Crystal	System	Method	Remark	ΔE$_r$ for forming the adsorbed products from the non-interacting reactants [eV]
clean Ru(0001)	reaction HfCp2Cl2 → Hf(C5H5)2Cl* + Cl* (HfCp2Cl2 = dichlorobis(cyclopentadienyl)hafnium), 1.01 nm² surface unit cell	rev-vdW-DF2//r2SCAN+rVV10	not checked against measurements; other bonds change too	-2.12